KAlRu₂O₆ [Imm2, #44], (001) plane strained biaxially by -1% by DFT (r2SCAN) (remark: doubtful: the average over energy may be far from the value at the Fermi level itself, and can even change the other way) → density of states within about 0.2 eV of the Fermi level 0.570 states/eV per atom